Calculated properties

We ran PBEsol on monoclinic Zn₂HgS₃ in C2 and found that its atomic volume is 19.2 Å³/atom.
We ran MACE-MPA-0 (machine-learned potential) on BaCaIn2Al2Te8 in P422 and found that its formation enthalpy is -0.81 eV per atom.
When monoclinic Pd₃Pt₆ScY₂ in C2/m ((010) biaxial strain, ε = +1.5%) is calculated with LDA (VWN), the DOS near E_F (about ±0.4 eV) is 0.707 states/eV per atom.
We ran HISS+SOC on WPtCu in P4/nmm (+1% biaxial strain in the (110) plane) and found that its theoretical E_g is 0.00 eV.
When orthorhombic BiIn₂SbS₆ in Pmn2₁ is calculated with SOGGA, the theoretical E_g is 1.26 eV.
When tetragonal Li₄Cu₃Au in P4/mmm is calculated with r2SCAN, the lowest optical-branch frequency at the BZ center (negative for an imaginary mode) is 73.26 cm⁻¹.
When monoclinic Na₂KH₃F₆ in C2/m is calculated with CAM-B3LYP, the theoretical E_g is 11.97 eV.
When tetragonal ordered ZnSe₀.₄Te₀.₆ in I4̄m2 is calculated with HSE06, the theoretical minimum direct band gap is 1.986 eV, the orientationally averaged effective hole mass (harmonic average) is 0.275 m_0, the VRH shear modulus G is 25.85 GPa, the Hill Young's modulus E_H is 66.64 GPa, the C11 is 93.70 GPa and the C12 is 24.03 GPa.
We ran PET-OMat-S (machine-learned potential) on Sr2YS3 in P-3m1 and found that its atomic volume is 25.1 Å³/atom.
We ran LDA on tetragonal HgPb₄S₃Se₂ in I4mm and found that its DOS near E_F (about ±0.2 eV) is 0.206 states/eV per atom.
When Cu3AsS4 in P-43m is calculated with revTPSS, the DOS near E_F (about ±0.2 eV) is 0.294 states/eV per atom.
We ran r2SCAN+D3(BJ)-ATM on α-CO (pressure: 1.5 GPa) and found that its atomic volume is 16.9 Å³/atom.
We ran r2SCAN+rVV10 on monoclinic ReLiCl₆ in C2/m and found that its net magnetization is 0.25 Bohr magnetons per atom.
We ran HSE06 on trigonal Cr₆O in P3̄1m and found that its atomic volume is 10.5 Å³/atom.
When tetragonal Cs₄Sr₄P₂BiAs in I4mm is calculated with LDA, the formation enthalpy is -0.91 eV per atom.
When Ba2NbO4 in I4/mmm is calculated with optB86b-vdW, the formation enthalpy is -2.99 eV per atom.